First-principles data

- Ba8N2S [C2/m]: r2SCAN+rVV10 V/N 51.6 A^3/atom